Simulation summary

At the DFT (r2SCAN) level, an O atom (bonded to 2 In and 1 Ga; 3.36 Å from the defect) at interstitial H (charge -1; as H on metal; nearest metals In at 1.8 Å, Ga at 1.9 Å, Ga at 2.5 Å, Ga at 2.8 Å and In at 3.8 Å) in amorphous InGaZnO4 (cooled at 3 K/ps) (remark: such values missed their lab check; a learned potential made the glass; usually not the lowest form at this charge; includes a lasting rearrangement of the glass) shows a ¹⁷O quadrupole coupling constant (C_Q) of 5.31 MHz and a quadrupolar asymmetry parameter η_Q of 0.55.